Computed values

formula  space group  system  functional  remark  result  experiment
As2CaMgRb2  P-4m2, tetragonal  -  LDA (VWN)  doubtful  hole effective mass (harmonic mean over directions) 1.716 mₑ  -
MoSi4Ti3  Pm, monoclinic  -3% biaxial strain in the (001) plane  OFR2  -  calculated band-gap energy 0.00 eV  -
MnO6ScTi2  R3, rhombohedral  -  r2SCAN  -  mean density of states in a window of roughly ±0.2 eV centred on E_F 0.397 states/eV per atom; spin polarisation near the Fermi level 93.04 %; largest atomic spin magnetic moment 4.483 Bohr magnetons  -
ZnCd3Ta2Pd18  I4mm  -  r2SCAN  -  average volume per atom 15.5 A^3/atom  -
GaNiZr  P-62m, hexagonal  -  PBEsol  -  average volume per atom 15.3 A^3/atom  -
Bi-IV  -  -  PBEsol  -  largest Bi–ligand distance in the first coordination shell 3.704 angstrom  -
CoRh4Ni2Cu  P4mm  -  PBEsol  without LO-TO splitting  highest-frequency Γ mode without LO–TO splitting 271 cm⁻¹  -
9R-ZnS  R3m  -  PBE0  -  calculated smallest direct gap 4.102 eV  ZnS (sphalerite, F-43m): band gap 3.6 eV (at Γ)
Ag2AlInO4  P2/m, monoclinic  -  PBEsol  -  hole effective mass (harmonic mean over directions) 0.696 mₑ; G_VRH 45.41 GPa; polycrystalline Young's modulus (Hill) 123.3 GPa; Poisson's ratio ν_H in the Hill approximation 0.357; v_L (polycrystal) 5.453 km/s  -
CoNiPd  Imm2, orthorhombic  -  OFR2  -  calculated band-gap energy 0.00 eV  -
Br2H4O2Pb  C2/m, monoclinic  -  PBEsol  -  calculated band-gap energy 3.26 eV  -
AgHgLiS4Si  Pc, monoclinic  -  SevenNet-l3i5 (machine-learned potential)  -  bulk modulus 42 GPa  -
SSe2Te2Zn5  P1, triclinic  P1 order with 50% unlike pairs  r2SCAN  -  average volume per atom 24.2 A^3/atom  -
In7Ti  Fm-3m, cubic  -  r2SCAN  -  enthalpy of formation 0.04 eV atom⁻¹  -
F6GeRh  R-3, rhombohedral  -  PBEsol  -  mean density of states in a window of roughly ±0.2 eV centred on E_F 0.393 states/eV per atom; spin polarisation near the Fermi level 97.74 %; largest atomic spin magnetic moment 0.788 Bohr magnetons  -
C3Cr2Ti2  R-3m, rhombohedral  on the lattice of Ti2Mo2C3  r2SCAN  -  calculated band-gap energy 0.00 eV  -